{"formula": "VTiB4", "sg": "No. 191", "xc": "r2SCAN", "electronic density of states at the Fermi level N(E_F) [per eV per atom]": 0.31}
{"formula": "Sc2YSb", "sg": "No. 63", "xc": "r²SCAN+rVV10", "total magnetic moment per atom [μB per atom]": 0.0}
{"formula": "Al2CO", "sg": "No. 166", "xc": "GW (G0W0 from r²SCAN)", "calculated smallest direct band-gap energy E_g,dir [eV]": 2.30, "quasiparticle residue at the top of the valence band": 0.79, "Z factor at the conduction band edge": 0.83}
{"formula": "K3InP2", "sg": "Ibam", "xc": "HSE06", "calculated smallest direct band-gap energy E_g,dir [eV]": 1.65, "calculated E_g (with SOC) [eV]": 1.63}